First-principles data

We ran r²SCAN on Al₂In₃Ti₃ (P6̄2m, no. 189) and found that its computed E_g is 0.00 eV.
When ordered PbZr₀.₅Ti₀.₅O₃ (Cm, no. 8) (-4.5% biaxial strain in (010), no Poisson relaxation) is calculated with HISS, the computed E_g is 3.86 eV.
As measured, unstrained ZnCO3 (smithsonite, R-3c) has a thermal conductivity of 2.56 W/(m K) (298 K). When smithsonite (ZnCO3) (R-3c) (-2% biaxial strain in the (11-20) plane) is calculated with r²SCAN, the wavenumber of the lowest-lying optical phonon at the Brillouin zone centre (negative if imaginary) is 147.6 cm⁻¹, the average lattice thermal conductivity at 300 K is 6.396 W m-1 K-1, the lattice thermal conductivity perpendicular to the c axis at 300 K is 6.324 W m-1 K-1, the κ_L along the c axis at 300 K is 6.539 W m-1 K-1 and the orientation-averaged phonon thermal conductivity at 300 K for isotopically pure material is 6.507 W m-1 K-1.
When CdGeO₆Te (P312, no. 149) is calculated with r2SCAN+rVV10, the ΔH_f is -1.51 eV/atom.
We ran r²SCAN on La₂PTe (P4/mmm, no. 123) (fixed La₂AsTe cell) and found that its computed E_g is 0.00 eV.
We ran PBEsol on H₆KNaRbRh (P3m1, no. 156) and found that its computed E_g is 2.95 eV.
We ran GAM on AuGeLaZn₂ (Fmm2, no. 42) and found that its V/N is 21.5 Å3/atom.
We ran MACE-MPA-0+D3(BJ) (machine-learned potential) on Sr6SnGeO2 (Fm-3m) and found that its V/N is 25.7 Å3/atom.
When BiCdFSr (P4/nmm, no. 129) (uniaxial ε_[110] = +2%, ε_⊥ = 0) is calculated with r²SCAN, the wavenumber of the lowest-lying optical phonon at the Brillouin zone centre (negative if imaginary) is 39.18 cm⁻¹.
When HfTiSe4 (P2/m) (+2% biaxial strain in the (100) plane, other dimensions held) is calculated with rVV10 (remark: without LO-TO splitting), the top zone-centre optical mode is 239 cm⁻¹.
We ran MACE-MPA-0 (machine-learned potential) on ordered RbCuS₀.₅Se₀.₅ (Amm2, no. 38) and found that its V/N is 32.5 Å3/atom.
When Ca₂LaN₂ (R3̄m, no. 166) is calculated with r2SCAN+D3(BJ), the density of states within about 0.2 eV of the Fermi energy is 0.161 states/eV per atom.